Simulation summary

Compound; Symmetry; Theory; Result
HgNpCl5; P-1, triclinic; r2SCAN+rVV10 shifted to the HSE06 gap; "refractive index at long wavelengths 1.94; electronic permittivity 3.76; refractive index at 589 nm 2.01; birefringence at long wavelengths 0.121; birefringence at 589 nm 0.148; Abbe number 16"
K6Co2O5; P4_2/mnm, tetragonal; r2SCAN+U shifted to the HSE06 gap; "refractive index at long wavelengths 1.74; electronic permittivity 3.04; refractive index at 589 nm 1.80; birefringence at long wavelengths 0.001; birefringence at 589 nm 0.011; Abbe number 16"
HgGaF6; P-1; r2SCAN shifted to the HSE06 gap; "refractive index at long wavelengths 1.90; electronic permittivity 3.60; refractive index at 589 nm 2.18; birefringence at long wavelengths 0.526; birefringence at 589 nm 1.123; onset of direct absorption at 1 per μm 1.90 eV"
CaGa2SiN4; I-42m, tetragonal; r2SCAN shifted to the HSE06 gap; "refractive index at long wavelengths 2.22; electronic permittivity 4.92; refractive index at 589 nm 2.29; birefringence at long wavelengths 0.045; birefringence at 589 nm 0.039; Abbe number 25"
Li3Mg2RuO6; C2/m, monoclinic; r2SCAN shifted to the HSE06 gap; "refractive index at long wavelengths 2.11; electronic permittivity 4.45; refractive index at 589 nm 2.23; birefringence at long wavelengths 0.109; birefringence at 589 nm 0.149; Abbe number 10"
LuAgTe2; P-3m1; r2SCAN shifted to the HSE06 gap + SOC; "refractive index at long wavelengths 3.23; electronic permittivity 10.4; refractive index at 589 nm 4.12; birefringence at long wavelengths 0.056; birefringence at 589 nm 0.325; onset of direct absorption at 1 per μm 1.85 eV"
K2NiCr2Se6; C2/m, monoclinic; r2SCAN shifted to the HSE06 gap; "refractive index at long wavelengths 3.16; electronic permittivity 9.99; refractive index at 589 nm 2.67; birefringence at long wavelengths 0.800; birefringence at 589 nm 0.285; onset of direct absorption at 1 per μm 1.05 eV"
CaCd2As2; P-3m1, trigonal; r2SCAN shifted to the HSE06 gap; "refractive index at long wavelengths 3.36; electronic permittivity 11.3; refractive index at 589 nm 3.79; birefringence at long wavelengths 0.028; birefringence at 589 nm 0.045; onset of direct absorption at 1 per μm 1.04 eV"
Tl5CmS4; C2/m, monoclinic; r2SCAN+rVV10 shifted to the HSE06 gap; "refractive index at long wavelengths 3.04; electronic permittivity 9.23; refractive index at 589 nm 3.97; birefringence at long wavelengths 0.111; birefringence at 589 nm 0.524; onset of direct absorption at 1 per μm 1.89 eV"
FeGeOS; Pca2_1, orthorhombic; r2SCAN shifted to the HSE06 gap; "refractive index at long wavelengths 2.54; electronic permittivity 6.46; refractive index at 589 nm 2.86; birefringence at long wavelengths 0.228; birefringence at 589 nm 0.377; onset of direct absorption at 1 per μm 2.32 eV"
KCoO2; I-42d, tetragonal; r2SCAN+U shifted to the HSE06 gap; "refractive index at long wavelengths 1.99; electronic permittivity 3.97; refractive index at 589 nm 2.12; birefringence at long wavelengths 0.086; birefringence at 589 nm 0.073; Abbe number 8.0"
Cu2GaAlS4; I-42m, tetragonal; r2SCAN shifted to the HSE06 gap; "refractive index at long wavelengths 2.46; electronic permittivity 6.06; refractive index at 589 nm 2.64; birefringence at long wavelengths 0.076; birefringence at 589 nm 0.065; onset of direct absorption at 1 per μm 2.24 eV"
LiVO2F2; P2_1/m, monoclinic; r2SCAN shifted to the HSE06 gap; "refractive index at long wavelengths 1.97; electronic permittivity 3.89; refractive index at 589 nm 2.05; birefringence at long wavelengths 0.454; birefringence at 589 nm 0.558; Abbe number 16"
NaLiCaCl4; Imma, orthorhombic; r2SCAN+rVV10 shifted to the HSE06 gap; "refractive index at long wavelengths 1.62; electronic permittivity 2.62; refractive index at 589 nm 1.64; birefringence at long wavelengths 0.011; birefringence at 589 nm 0.011; Abbe number 50"
Li7Ba2CuN4; Imm2, orthorhombic; r2SCAN shifted to the HSE06 gap; "refractive index at long wavelengths 2.52; electronic permittivity 6.35; refractive index at 589 nm 2.69; birefringence at long wavelengths 0.341; birefringence at 589 nm 0.484; onset of direct absorption at 1 per μm 1.40 eV"
Ag2P2O5F2; C2/c, monoclinic; r2SCAN+rVV10 shifted to the HSE06 gap; "refractive index at long wavelengths 1.67; electronic permittivity 2.77; refractive index at 589 nm 1.68; birefringence at long wavelengths 0.051; birefringence at 589 nm 0.056; Abbe number 60"
Fr2PaBr6; Fm-3m, cubic; r2SCAN+rVV10 shifted to the HSE06 gap; "refractive index at long wavelengths 1.77; electronic permittivity 3.12; refractive index at 589 nm 1.79; Abbe number 41; onset of direct absorption at 1 per μm 4.43 eV; calculated onset above band gap 1.13 eV"
Na6OBr4; R-3c; r2SCAN shifted to the HSE06 gap; "refractive index at long wavelengths 1.65; electronic permittivity 2.73; refractive index at 589 nm 1.68; birefringence at long wavelengths 0.005; birefringence at 589 nm 0.007; Abbe number 28"
BiMo2O7(O3); P2_1/m, monoclinic; r2SCAN+rVV10 shifted to the HSE06 gap; "refractive index at long wavelengths 2.11; electronic permittivity 4.44; refractive index at 589 nm 2.18; birefringence at long wavelengths 0.171; birefringence at 589 nm 0.205; Abbe number 22"
Tl2InCrCl6; R-3, rhombohedral; r2SCAN+U+rVV10 shifted to the HSE06 gap; "refractive index at long wavelengths 2.20; electronic permittivity 4.82; refractive index at 589 nm 2.49; birefringence at long wavelengths 0.037; birefringence at 589 nm 0.120; onset of direct absorption at 1 per μm 2.39 eV"
C4H12N14O2; P2_1/c, monoclinic; r2SCAN+rVV10 shifted to the HSE06 gap; "refractive index at long wavelengths 1.75; electronic permittivity 3.07; refractive index at 589 nm 1.79; birefringence at long wavelengths 0.333; birefringence at 589 nm 0.357; Abbe number 24"
C18H18O6Zn; C2, monoclinic; r2SCAN+rVV10 shifted to the HSE06 gap; "refractive index at long wavelengths 1.83; electronic permittivity 3.35; refractive index at 589 nm 1.91; birefringence at long wavelengths 0.065; birefringence at 589 nm 0.110; Abbe number 12"
InAlF4; P4/mmm, tetragonal; r2SCAN shifted to the HSE06 gap; "refractive index at long wavelengths 1.77; electronic permittivity 3.12; refractive index at 589 nm 1.83; birefringence at long wavelengths 0.117; birefringence at 589 nm 0.154; Abbe number 16"
CeP2Se6; P4_2/m, tetragonal; r2SCAN+rVV10 shifted to the HSE06 gap; "refractive index at long wavelengths 2.89; electronic permittivity 8.35; refractive index at 589 nm 2.28; birefringence at long wavelengths 0.365; birefringence at 589 nm 0.355; onset of direct absorption at 1 per μm 1.44 eV"
Ba2LaCu2CoO7; Pmmm, orthorhombic; r2SCAN+U shifted to the HSE06 gap; "refractive index at long wavelengths 2.55; electronic permittivity 6.53; refractive index at 589 nm 3.51; birefringence at long wavelengths 0.240; birefringence at 589 nm 0.396; onset of direct absorption at 1 per μm 1.98 eV"
Ba2LuCu3O6; P4/mmm, tetragonal; r2SCAN shifted to the HSE06 gap; "refractive index at long wavelengths 2.19; electronic permittivity 4.79; refractive index at 589 nm 2.31; birefringence at long wavelengths 0.327; birefringence at 589 nm 0.434; onset of direct absorption at 1 per μm 3.12 eV"
Fe3(PO4)2(OH)3; Pbcn, orthorhombic; r2SCAN+U shifted to the HSE06 gap; "refractive index at long wavelengths 1.87; electronic permittivity 3.49; refractive index at 589 nm 1.93; birefringence at long wavelengths 0.076; birefringence at 589 nm 0.090; Abbe number 18"
Ag3SF; C2/m, monoclinic; r2SCAN shifted to the HSE06 gap; "refractive index at long wavelengths 2.94; electronic permittivity 8.67; refractive index at 589 nm 3.01; birefringence at long wavelengths 0.651; birefringence at 589 nm 0.375; onset of direct absorption at 1 per μm 0.67 eV"
Na5NpO4; C2/m; r2SCAN shifted to the HSE06 gap; "refractive index at long wavelengths 2.49; electronic permittivity 6.18; refractive index at 589 nm 1.62; birefringence at long wavelengths 0.890; birefringence at 589 nm 0.712; onset of direct absorption at 1 per μm 0.67 eV"
SrAc2H4S2; I4/mmm, tetragonal; r2SCAN shifted to the HSE06 gap; "refractive index at long wavelengths 2.24; electronic permittivity 5.02; refractive index at 589 nm 2.34; birefringence at long wavelengths 0.015; birefringence at 589 nm 0.007; onset of direct absorption at 1 per μm 3.73 eV"
MnF4; I41md; r2SCAN+U shifted to the HSE06 gap; "refractive index at long wavelengths 1.75; electronic permittivity 3.06; refractive index at 589 nm 1.79; birefringence at long wavelengths 0.022; birefringence at 589 nm 0.028; Abbe number 27"
LiPb2IO6; C2/m, monoclinic; r2SCAN shifted to the HSE06 gap + SOC; "refractive index at long wavelengths 2.24; electronic permittivity 5.00; refractive index at 589 nm 2.31; birefringence at long wavelengths 0.012; birefringence at 589 nm 0.014; Abbe number 22"